- BaDyAgSe3 [Cmcm]: r²SCAN (remark: 4f levels left out) calculated bandgap 1.6 eV
- cubic Sc2CSe [Fd-3m]: r²SCAN formation energy -1.3 eV/atom